Simulation summary

When bis(ethylcyclopentadienyl)ruthenium adsorbed on a full inhibitor layer of methanesulfonic acid (bound by MeSO3H + OH* → CH3SO3* + H2O; 0.7 per nm²) on methylated amorphous SiO2 as a model for SiOCH, with 2.8 Si–CH3 nm⁻² and 1.4 OH nm⁻² (1.45 nm² of surface per supercell) is calculated with r2SCAN+rVV10 (remark: one patch of a glass that a learned potential made; the slab may have a lower form), the shortest hydrogen–oxygen distance, from the molecule to the surface is 2.53 Å, the height of the precursor Ru atom above the topmost heavy atom of the undisturbed layer is 1.2 Å and the net Bader charge of the adsorbed molecule is 0.01 e. We ran scalar-relativistic CCSD(T) on the isolated neutral Br–Au diatomic system (lowest electronic state found, relative to the separated-atom limit) (remark: not checked against measurements) and found that its energy relative to the separated atoms at R = 1.3 Å is 55.27 eV, its energy relative to the separated atoms at R = 1.4 Å is 34.30 eV, its energy relative to the separated atoms at R = 1.5 Å is 20.75 eV, its energy relative to the separated atoms at R = 1.6 Å is 11.93 eV, its energy relative to the separated atoms at R = 1.8 Å is 2.512 eV and its energy relative to the separated atoms at R = 2 Å is -1.238 eV. We ran PBEsol on the band of the antisymmetric deformation of SiH3 bonded to Si (2 modes per cell) at the reacting site after the step Si2H6(g) → Si2H5* + H* (at neighbouring atoms of two dimers in one row (bare Ge and bare Ge)) on clean Ge(001)-2×1 (2.6 nm² cell) (remark: not checked against measurements; the product may have lower forms; rough, from few k-points) and found that its in-plane infrared intensity Ix + Iy per cell is 48 km/mol. We ran ωB97X-D3(BJ) on gaseous MoOS (name: oxosulfidomolybdenum) and found that its zero-point energy EZP is 0.115 eV.